1. Sc₃O (P6₃22): DFT-PBEsol net spin moment 0.00 μB per atom
2. rhombohedral LaCrO₃: DFT (r2SCAN) net spin moment 0.00 μB per atom
3. Ag₂BeSiS₄ (I4̄): r²SCAN+rVV10 net spin moment 0.00 μB per atom
4. Li9Sc26Ru18 (P4mm): MS2 net spin moment 0.00 μB per atom
5. La₅RhGa₂ (Pbam): DFT (r2SCAN) net spin moment 0.00 μB per atom
6. Sc₂S₃ (Fddd): DFT (r2SCAN) net spin moment 0.00 μB per atom
7. L10 CuAu: r²SCAN+rVV10 net spin moment 0.00 μB per atom
8. Tl2MgF8 (C2/m): r²SCAN+rVV10 net spin moment 0.00 μB per atom
9. Ti₃Co₂ (P4/mmm): DFT (r2SCAN) (remark: the magnetic order is undecided) net spin moment 0.32 μB per atom
10. orthorhombic perovskite CaOsO₃: DFT (r2SCAN) (remark: the magnetic order is undecided) net spin moment 0.00 μB per atom
11. Sr₂ZnSi₂O₇ (P4̄2₁m): DFT (r2SCAN) net spin moment 0.00 μB per atom
12. Hf₂Mn₃Ni (R3̄m): DFT (r2SCAN) net spin moment 1.29 μB per atom
13. Ti₉SnO₂₀ (C2/m): hybrid DFT (HSE06) net spin moment 0.00 μB per atom
14. Na₅P₃O₁₀ (C2/c): DFT (r2SCAN) net spin moment 0.00 μB per atom
15. Sc5Ga2O2 (Imma): DFT (r2SCAN) net spin moment 0.00 μB per atom
16. Li2AgSn2 (I41/amd): r²SCAN+rVV10 net spin moment 0.00 μB per atom